Calculated properties

According to DFT-r2SCAN, Nb3B4 [Immm, No. 71] has a 4d orbital population per Nb atom (occupied states) of 4.1, a Nb 4d-band center vs. EF (occupied states) of -3.65 eV, a 2p orbital population per B atom (occupied states) of 2.5 and a B 2p-band center vs. EF (occupied states) of -5.22 eV.